DFT results

We ran DD-PBE0 on HSE06 geometries on B-site Fe in c-boron nitride (charge 0, spin 5/2, about Td symmetry, nucleus: B with 4 N at 1.56 Å, 3.61 Å from the atom with the most spin, mean of 6 alike) and found that its isotropic component of the boron-11 hyperfine interaction is -0.02 MHz, its A_dip(¹¹B) (A∥ = A_iso + 2A_dip) is 0.53 MHz, its nuclear quadrupole coupling constant of ¹¹B is -0.04 MHz and its Voronoi spin population of the atom is 0.000 electrons.